{"compound": "(H3O)2SiF6·2H2O", "space_group": "P21/c", "method": "r2SCAN+SOC", "energy separation of the spin-split valence bands [meV]": 0.00, "α (VB spin splitting) [eV Å]": 0.00, "energy separation of the spin-split conduction bands [meV]": 0.00, "k-linear conduction-band spin-splitting coefficient [eV Å]": 0.00}
{"compound": "Pa4NpO10", "space_group": "R-3m, rhombohedral", "method": "DFT (r2SCAN)", "Pa 6d orbital occupancy per atom": 1.4, "Pa 6d-band center vs. EF (occupied states) [eV]": -6.99, "Pa 5f orbital occupancy per atom": 1.7, "Pa 5f-band center vs. EF (occupied states) [eV]": -3.35, "Np 6d orbital occupancy per atom": 1.2, "Np 6d-band center vs. EF (occupied states) [eV]": -6.14}
{"compound": "CaAuInAl", "space_group": "C2/m, monoclinic", "method": "DFT (r2SCAN)", "modulus of rigidity [GPa]": 41.2, "tensile modulus [GPa]": 103, "ν": 0.25, "crystal density [g/cc]": 7.23, "bulk modulus [GPa]": 69.7, "A^U": 0.39}
{"compound": "Rb2SrPbBr6", "space_group": "P2_1/c, monoclinic", "method": "r2SCAN+rVV10", "E above hull [meV atom⁻¹]": 27, "atomisation energy per atom [eV per atom]": 3.40, "crystal density [g/cc]": 4.23, "energy of formation including the spin-orbit interaction [eV per atom]": -1.809}
{"compound": "SnBiSb2", "space_group": "P4/mmm, tetragonal", "method": "r2SCAN+rVV10", "mean Bader charge on tin atoms [e]": 0.36, "mean Bader charge on bismuth atoms [e]": 0.26, "mean Bader charge on antimony atoms [e]": -0.31}
{"compound": "SrCoO3", "space_group": "C2/c, monoclinic", "method": "r2SCAN+U", "electric field gradient Vzz at Sr [×10²¹ V/m²]": 5.71, "ηQ(Sr)": 0.27, "absolute value of eQV_zz/h at the strontium nucleus [MHz]": 42.1, "maximum strontium nuclear quadrupole resonance (NQR) frequency [MHz]": 6.98, "electric field gradient Vzz at Co [×10²¹ V/m²]": -13.7, "ηQ(Co)": 0.26}
{"compound": "La3Pt4Ga4", "space_group": "Immm", "method": "DFT (r2SCAN)", "ΔEf [eV per atom]": -1.12}
{"compound": "CrNb3S6", "space_group": "P6_322, hexagonal", "method": "hybrid DFT (HSE06)", "calculated Eg [eV]": 0.00}
{"compound": "BaPdPtGa2", "space_group": "I-4m2, tetragonal", "method": "DFT (r2SCAN)", "imaginary part of the interband dielectric function at 3 eV": 8.6, "imaginary part of the interband dielectric function at 5 eV": 5.3}
{"compound": "Ca4AgAu2", "space_group": "Cm, monoclinic", "method": "DFT (r2SCAN)", "Ca 3d contribution to N(EF) in states per eV per Ca atom": 0.48, "Ag 4d contribution to N(EF) in states per eV per Ag atom": 0.022, "Au 5d contribution to N(EF) in states per eV per Au atom": 0.033}
{"compound": "Y4Cu2Ga5", "space_group": "P2/m", "method": "DFT (r2SCAN)", "ΔEf [eV per atom]": -0.49}
{"compound": "MgTa4Pt5", "space_group": "P4/mmm, tetragonal", "method": "DFT (r2SCAN)", "reflectivity (450 nm) [%]": 56, "reflectivity (550 nm) [%]": 59, "reflectivity (633 nm) [%]": 63, "reflectivity (650 nm) [%]": 64}
{"compound": "La7Pd2Ag2", "space_group": "Imm2, orthorhombic", "method": "DFT (r2SCAN)", "ΔEf [eV per atom]": -0.38}
{"compound": "ZnGaON", "space_group": "P1", "method": "DFT (r2SCAN)", "plasma energy ħω_p [eV]": 0.43, "rms electron group velocity at EF [×10⁵ m/s]": 1.90, "electrical resistivity times electron MFP [×10⁻¹⁶ Ω m²]": 587, "plasma frequency along the direction where it is lowest [eV]": 0.36, "largest principal plasma frequency [eV]": 0.52, "best-axis ρλ [×10⁻¹⁶ Ω m²]": 377}
{"compound": "Fr2AsCl5", "space_group": "I4mm, tetragonal", "method": "r2SCAN+rVV10 shifted to the HSE06 gap", "direct-transition absorption onset at α = 1 × 10⁴ cm⁻¹ [eV]": 4.32, "calculated absorption edge offset above Eg [eV]": 0.24, "direct-transition absorption onset at α = 10 × 10⁴ cm⁻¹ [eV]": 4.36, "coefficient of direct absorption for 589 nm light [per μm]": 0.00, "ideal PCE at 0.5 μm absorber thickness (direct transitions only) [%]": 0.0}
{"compound": "Mg30FeNbO32", "space_group": "P4/mmm, tetragonal", "method": "r2SCAN+U", "ΔE to next VB (same spin) [eV]": 0.00}